Computed values

Cu (Fm-3m), atomic nitrogen adsorbed on the (100) surface, surface: vicinal (9 -1 1) (no reconstruction), step-edge direction: [011], terrace width: 11.4 Å, coverage: 1 N per 7.6 Å of step, adsorption site: step, coordination: 2 Cu (step edge) + 2 Cu (terrace) by RPBE on rescaled PBEsol geometries (remark: not checked against measurements) => E − E(most stable terrace site) 0.05 eV
Ru (P6_3/mmc), atomic carbon adsorbed on the (0001) surface, unreconstructed vicinal (01-19) surface with alternating A and B steps, mean terrace width 10.5 Å, C in an hcp site at the close-packed B step (triangular microfacet), bound to 1 step-edge and 2 terrace Ru atoms, one C per 8.1 Å of step length by r²SCAN+rVV10 on rescaled PBEsol geometries (remark: not checked against measurements) => E − E(most stable terrace site) 0.28 eV
Ag (Fm-3m), atomic chlorine adsorbed on the (111) surface, Cl adsorbed in a threefold fcc hollow at the close-packed B step (triangular microfacet), coordinated to 2 edge and 1 terrace Ag, one adsorbate every 8.6 Å along the step, unreconstructed stepped (332) with 13.2 Å wide terraces by RPBE on rescaled PBEsol geometries (remark: not checked against measurements) => E − E(most stable terrace site) -0.17 eV
Rh (Fm-3m), atomic oxygen adsorbed on the (111) surface, stepped (557) surface, no reconstruction, close-packed A steps separated by 13.1 Å terraces, O adsorbed every 8.0 Å along the step in a threefold hcp site formed by 2 edge and 1 terrace Rh atoms by GGA-PBEsol (remark: not checked against measurements) => E − E(most stable terrace site) -0.15 eV
Ni (Fm-3m), atomic sulfur adsorbed on the (111) surface, stepped (557) face without reconstruction, close-packed A ledges with square microfacets, 12.0 Å terrace width, one S adatom per 7.3 Å of ledge, sitting in an hcp hollow halfway across the terrace and binding 3 terrace Ni atoms by RPBE on rescaled PBEsol geometries (remark: not checked against measurements) => E − E(most stable terrace site) 0.08 eV
Mo (Im-3m), adsorbed atomic F on the (110) surface, unreconstructed, with the step along [1-11], on the vicinal (5 4 -1) surface with terraces 11.5 Å wide, one F per 8.1 Å of step, with F at the step, bonded to 2 Mo of the step's edge by GGA-PBEsol (remark: not checked against measurements) => E − E(most stable terrace site) -0.66 eV